Calculated properties

We ran r2SCAN+rVV10 on Cs₂ZnSe₂ (space group I4/mmm) and found that its enthalpy of formation is -1.10 eV per atom.
When Hg2CdSe2S (space group Cmc21) is calculated with r2SCAN+rVV10, the V/N is 27.6 Å3/atom.
We ran r2SCAN meta-GGA on LiScNbAl (space group F-43m) and found that its G is 36 GPa and its elastic modulus (E) is 94 GPa.
We ran r2SCAN+rVV10 on Cs2NdDySe2S2 (space group Pm) (remark: 4f levels left out) and found that its computed band gap is 2.14 eV.
When Lu₆CoV₅O₂₄ (space group F222) is calculated with r2SCAN+U, the magnetic moment is 0.11 μB/atom.
When SiC (silicon carbide) (space group P6₃) is calculated with r2SCAN meta-GGA, the electron DOS mass is 0.61 m0, the DOS effective mass md* for holes is 1.54 m0, the closest approach in energy of the next band to the lowest conduction band in the vicinity of the CBM is 0.32 eV, the electron effective mass in the lightest direction is 0.28 m0, the electron effective mass in the heaviest direction is 0.46 m0 and the absolute CBM offset between spin channels is 0.00 eV. Experiment gives SiC (α, wurtzite, P63mc) an electron mass of 0.6 m_e.
We ran r2SCAN meta-GGA on Ca₅Ge₃H (space group I4/mcm) and found that its G is 33 GPa and its elastic modulus (E) is 80 GPa.
We ran HSE06 hybrid DFT on CsCl-type strontium oxide and found that its computed band gap is 4.33 eV. In the lab, SrO (Fm-3m) shows a band gap of 5.8 eV.